Pt/Ru(0001) (single adatom, 1.5% biaxial tensile strain) was studied in r²SCAN+rVV10 (remark: this method missed its lab check on metal adatoms), where its adsorption energy from the free atom (negative if bound) equals -5.704 eV.

Within r²SCAN+rVV10//rev-vdW-DF2, the TiF4 adsorbate on the Al termination of Al3Ti(110) with an existing CH3 adlayer (7.1 CH3 nm⁻²) (1.4 nm² cell) (remark: the layer has a lower arrangement that the search missed; the search may have missed a lower arrangement of the layer; the layer is metastable; a rough estimate, and no saddle) is found to have an energy to press the molecule through the layer, relative to the gas of 0.15 eV.

gaseous Ni(OH)(dmamp) (name: (1-dimethylamino-2-methyl-2-propoxo)(hydroxo)nickel) was studied in B2GP-PLYP-D3(BJ)//ωB97X-D3(BJ) (remark: not checked against measurements; spin-contaminated; an electronic state is unsure), where its vertical electron affinity equals -0.38 eV, its adiabatic electron affinity equals -0.06 eV and its anion vertical detachment energy equals 0.41 eV.

Within r²SCAN ΔSCF on r²SCAN+rVV10 geometries, a surface O atom (bonded to H and 3 Hf; donating an H bond to Cl; 1.1 Å below the adsorbate-free surface's top heavy atom) beside reacted SiMeCl3 (split into CH3Cl2Si (on Hf and O) and Cl (on Hf)) on hydroxylated monoclinic HfO2(-111), with 2.3 terminal OH and 2.3 bridging OH per nm² (coverage 0.76 per nm²) (remark: its lab check passed, but had no case like this; other products may be lower) is found to have a core-level O 1s binding energy (from the vacuum level of the adsorbate-free surface, calibrated to one measured line) of 536.89 eV, a core-level O 1s binding-energy shift (relative to the substrate's own line) of 1.68 eV, an initial-state part of the O 1s shift (relative to the substrate's own line) of 0.84 eV and a final-state (screening) part of the O 1s shift (relative to the substrate's own line) of 0.84 eV.